DFT results

According to DFT-r2SCAN, Cs2AuF4 [#123] has an energy above hull (E_hull) of 39 meV atom⁻¹, a cohesive energy of 3.36 eV/atom, a mass density of 5.03 g cm⁻³ and a formation enthalpy with spin-orbit coupling of -2.175 eV/atom.